We ran r2SCAN+SOC on CuSr [R-3m, No. 166] and found that its cell volume per atom is 31.1 Å3/atom. We ran DFT (LDA) on AlAs3Ga3P [Pmm2, No. 25] (under biaxial strain of +1% in the (001) plane) and found that its calculated direct band gap is 0.952 eV. We ran DFT (r2SCAN) on CsGaSe2 [C2/c, No. 15] (remark: doubtful) and found that its electron band mass is 0.69 m_0. We ran DFT (r2SCAN) on GaSeZr [P4/nmm, No. 129] and found that its formation energy is -1.09 eV/atom. When CaSr2Te3 [P-3m1, No. 164] is calculated with hybrid DFT (HSE06), the calculated band gap Eg is 2.40 eV. When FrS2Sc [P6_3/mmc, No. 194] (in the FrScSe2 lattice) is calculated with DFT (r2SCAN), the low-frequency dielectric constant is 21.9. When I6KLaNa2 [R3, No. 146] is calculated with DFT-PBEsol (remark: doubtful), the directionally averaged hole effective mass (harmonic mean) is 1.131 m_0. We ran SevenNet-0 (machine-learned potential) on CdHgSe4Zn2 [R3m, No. 160] and found that its modulus of rigidity (Hill average) is 14.49 GPa, its Young's modulus (Voigt–Reuss–Hill average) is 39.50 GPa, its elastic stiffness constant C11 is 69.74 GPa, its elastic stiffness constant C12 is 37.39 GPa, its elastic stiffness constant C13 is 33.78 GPa and its elastic stiffness constant C33 is 82.82 GPa.